| Formula | Symmetry | System | Method | Remark | Result |
|---|---|---|---|---|---|
| Si3C | Pmn21 | (100) surface, 8.4 Å film | GGA-PBEsol | - | mean nearest-neighbour (NN) spacing 1.860 angstrom; geometric slab thickness excluding atomic radii 6.696 angstrom; minimum interatomic distance 1.779 angstrom |
| GaIn₂N₂As | P3m1 | (112̄0) facet, 5.4 Å slab | PBE+D3(BJ) | - | ionization energy 4.66 eV |
| PdFeMnSi | F4̄3m | (110) facet, 4.1 Å slab | r²SCAN | doubtful: it includes the strain energy of another functional's geometry | surface formation energy 1.54 J/m² |
| LaYSi | I4/mmm | - | PET-MAD-S 1.6 (machine-learned potential) | - | E_form -0.64 eV per atom |